First-principles data

Crystal & Space group & Case & Functional & Volume per atom [Å^3/atom] \\
\hline
rhombohedral YAgOSe & R3m & at p = 8 GPa & DFT (PBEsol) & 17 \\
rhombohedral Ta₂Nb₂MoC₅ & R3̄m & - & DFT-LDA & 11 \\